Simulation summary

Q: What does r2SCAN-L give for Sb substituting for Si (next to 8 Mo and 2 Si) in tetragonal Mo5Si3 [I4/mcm] (1 in 18) (remark: doubtful: it includes the strain energy of another functional's geometry)?
A: The energy of substitution is 3.06 eV.